HSE06 on r2SCAN geometries predicts that an O atom (neighbours Ga at 2.03 Å (which has 5 O), Ga at 2.07 Å (5 O), In at 2.08 Å (5 O), In at 2.20 Å (6 O); 2.53 Å from the defect) at an O vacancy holding two H (charge +1; as two H on metals; the missing O was bonded to 3 In and 1 Zn; nearest metals Zn at 1.7 Å, In at 2.3 Å, In at 2.3 Å, In at 2.5 Å and Zn at 3.0 Å) in a-InGaZnO$_{4}$ (remark: a learned potential made the glass; the structure isn't a minimum in HSE06; this form is never the stable one in HSE06) has a local s spin magnetization inside the PAW sphere of 0.002 electrons and a p-projected spin density integrated over the atomic PAW sphere of 0.052 electrons.